Computed values

When a (11$\bar{2}$0)-oriented surface of rhombohedral Zr$_{2}$C [R$\bar{3}$m, #166] (d$_{slab}$ = 6.6 Å) is calculated with LDA, the work function is 3.30 eV.
When a (11$\bar{2}$0)-oriented surface of hexagonal AuInBi [P6$_{3}$mc, #186] (d$_{slab}$ = 4.5 Å) is calculated with PET-OMat-S (machine-learned potential), the surface energy is 0.39 J/m².
We ran PBEsol on a (001)-oriented surface of tetragonal HfFeGe [P4/nmm, #129] (d$_{slab}$ = 12.4 Å) and found that its density of states within about 0.2 eV of the Fermi level is 0.421 states/eV per atom.
We ran r²SCAN+rVV10+SOC on the point defect Hf$_{\mathrm{Zr}}$ in hexagonal Zr$_{3}$FeAl$_{3}$Si$_{2}$ [P$\bar{6}$2m, #189] (with 16.7% hafnium) and found that its density of states within about 0.4 eV of the Fermi level is 0.567 states/eV per atom.